Task: estimate the r2SCAN on r2SCAN+rVV10 geometries result for a surface Mg atom (bonded to H and 5 O; level with the adsorbate-free surface's top heavy atom) beside intact adsorbed SiH2(NEt2)2 on pristine MgO(100) (surface coverage 0.57 nm⁻²).
Answer: Bader charge of Mg (ground state) 1.67 e and Bader charge of Mg (with the core hole, counting its charge) 2.25 e

Q: What does r²SCAN give for a Mg_Al center in AlRh (Pm-3m, No. 221)?
A: The Bader charge of Mg is 1.61 e, the magnetic moment of Mg is 0 μB, the relaxation volume is 1.8 Å³, the shortest Mg-Rh distance is 2.62 Å and the shortest Mg-Al distance is 2.97 Å.